Simulation summary

monoclinic hafnium oxide in P21/c, Sn-vacancy pair (Sn_Hf–V_O), charge -1, spin 1/2, on the O site with 3 Hf at a mean 2.08 Å, about C1 symmetry, nucleus: O with 3 Hf at 2.07 to 2.15 Å, 2.89 Å from the atom with the most spin | PBEsol on HSE06 geometries | isotropic hyperfine interaction with the oxygen-17 nucleus -20.1 MHz | ¹⁷O axial hyperfine parameter b with A∥ = a + 2b -2.37 MHz | ¹⁷O quadrupole coupling constant 0.63 MHz | site spin magnetisation (Voronoi-cell integration) 0.033 electrons